Simulation summary

| Compound | Symmetry | System | Method | Remark | γ_surf [J m⁻²] |
|---|---|---|---|---|---|
| Pt2Au | P-3m1 | (0001) surface, 13.9 Å film | DFT-PBEsol | - | 1.66 |
| VNbO5 | #11 | (010) facet, 3.7 Å film | N12 | doubtful: it includes the strain energy of another functional's geometry | 0.45 |
| AlNaPo2 | #140 | (101) facet, 8.0 Å film | DFT (r2SCAN) | - | 0.37 |
| RhMgSb | #216 | (110) facet, 6.6 Å film | r²SCAN+SOC | doubtful: it includes the strain energy of another functional's geometry | 1.03 |
| V2Mg2O7 | #12 | (110) facet, 15.1 Å film | DFT (r2SCAN) | - | 0.68 |
| TaW2Mo8 | C2/m | (001) surface, 5.9 Å film | r²SCAN+SOC | doubtful: it includes the strain energy of another functional's geometry | 3.58 |
| TlF3 | #62 | (010) facet, 10.6 Å film | DFT-PBEsol | - | 0.17 |
| NiCu6 | C2/m | (001) surface, 15.0 Å film | MACE-MPA-0 (machine-learned potential) | - | 1.52 |
| SnAuPd3 | #15 | (001) facet, 6.9 Å film | vdW-DF-cx | doubtful: it includes the strain energy of another functional's geometry | 1.47 |
| ZnMg2Si | #38 | (010) facet, 9.7 Å film | HISS | doubtful: it includes the strain energy of another functional's geometry | 0.94 |
| RhTi2N | #166 | (11-20) facet, 7.3 Å film | MACE-MPA-0 (machine-learned potential) | - | 2.23 |
| Hf4Se | #122 | (100) facet, 12.4 Å film | DFT (r2SCAN) | - | 1.62 |
| Ru3Ti2Sb2 | #160 | (11-20) facet, 8.7 Å film | DFT-PBEsol | - | 1.89 |
| PtCs2H4 | #136 | (100) facet, 9.1 Å film | DFT-PBEsol | - | 0.18 |
| Pd2SrBaP2 | #164 | (11-20) facet, 4.1 Å film | r²SCAN+SOC | - | 0.89 |
| KCuTe | P-6m2 | (11-20) surface, 19.7 Å film | DFT (LDA) | doubtful: it includes the strain energy of another functional's geometry | 0.46 |
| ordered In0.4Al0.6N | #5 | (100) facet, 3.6 Å film | DFT-PBEsol | - | 2.10 |
| Mg2LaAu4Zn | R-3m | (11-20) surface, 11.3 Å film | HSEsol | doubtful: it includes the strain energy of another functional's geometry | 1.04 |
| TlAgO2 | #166 | (11-20) facet, 5.1 Å film | DFT-PBEsol | - | 0.59 |
| ScAuSn | P63mc | (10-10) surface, 11.8 Å film | hybrid DFT (HSE06) | doubtful: it includes the strain energy of another functional's geometry | 1.42 |
| Al5Co6Ge | #65 | (010) facet, 18.0 Å film | PET-OMat-S (machine-learned potential) | - | 1.84 |
| ZnAg4Sc5 | #123 | (110) facet, 9.5 Å film | DFT-PBEsol | - | 1.33 |
| Ge2C | #141 | (110) facet, 3.7 Å film | DFT (r2SCAN) | - | 1.56 |
| CoRuZrSc | #216 | (110) facet, 4.5 Å film | hybrid DFT (HSE06) | doubtful: it includes the strain energy of another functional's geometry | 2.07 |
| NiRb4O4 | #12 | (010) facet, 6.3 Å film | MACE-MPA-0 (machine-learned potential) | - | 0.35 |
| AlPd2 | #62 | (100) facet, 10.8 Å film | hybrid DFT (HSE06) | doubtful: it includes the strain energy of another functional's geometry | 1.65 |
| AuYSi | #187 | (11-20) facet, 8.5 Å film | SevenNet-0 (machine-learned potential) | - | 1.11 |
| Au3Sb2 | #166 | (11-20) facet, 4.0 Å film | DFT (r2SCAN) | - | 0.71 |
| Zn3HgSTe3 | #156 | (11-20) facet, 6.4 Å film | DFT-PBEsol | - | 0.18 |
| Sr5Ca2 | C2/c | (001) surface, 10.6 Å film | DFT (r2SCAN) | - | 0.49 |
| CoO | #186 | (11-20) facet, 8.6 Å film | BEEF-vdW | not the ground state; doubtful: it includes the strain energy of another functional's geometry | 0.41 |
| Ti3Hf2Ge4 | #14 | (010) facet, 13.7 Å film | DFT (r2SCAN) | - | 2.18 |